- nickel scandium telluride (NiScTe2) (space group Pmna): DFT (r2SCAN) density 5.78 g/cm³, E_hull (compound itself excluded from the hull) 97 meV atom⁻¹, E_coh per atom 4.16 eV/atom, N(E_F) 0.34 per eV per atom
- intermetallic Sc2Co3Ga (space group P63/mmc), temperature: 1600: PET-OMat max(α_a, α_b, α_c) − min(α_a, α_b, α_c) for 300–1600 K (MD, universal ML potential) 6.0 ppm/°C
- Hf6C4S3 (space group P3m1): DFT (r2SCAN) magnetization M 0.0 μB per atom
- chalcopyrite CuInSe2 (space group I-42d): r²SCAN+rVV10 formation energy -0.5 eV/atom [experiment: formation enthalpy = -200 kJ/mol]
- Cd(NH3)2Cl2 (space group C2/m): r²SCAN+rVV10 K_0 25 GPa
- lanthanum tin telluride (La6SnTe7) (space group P-1), (-212)-oriented surface: DFT (r2SCAN) molecular H2 adsorption energy (DFT, r2SCAN) -0.15 eV
- ferroelectric SrBi2Ta2O9, (311)-oriented surface: DFT (r2SCAN) surface energy 1.0 J/m²
- titanium silicide (Ti5Si) (space group R32), (21-31)-oriented surface: DFT (r2SCAN) surface energy 2.2 J/m²
- mercury zinc oxide (HgZnO2) (space group R-3m), (11-20)-oriented surface: DFT (r2SCAN) surface energy 0.5 J/m²
- intermetallic VCu5Sn2 (space group Pm): hybrid DFT (HSE06) volume per atom 15 A^3/atom
- intermetallic Ni2HfGa (space group Fm-3m): revTPSS density 11.28 g/cm³, N(E_F) 0.72 per eV per atom
- Cs3Mg3CH3Br8 (space group Ama2): hybrid DFT (HSE06) theoretical E_gap 5.2 eV